{"formula": "tetragonal ZrNbO4", "sg": "I-4m2", "xc": "SevenNet-l3i5 (machine-learned potential)", "remark": "without LO-TO splitting", "top optical phonon [cm-1]": 502}
{"formula": "rhombohedral KCoO2", "sg": "R-3m", "xc": "PBEsol", "remark": "without LO-TO splitting", "top optical phonon [cm-1]": 565}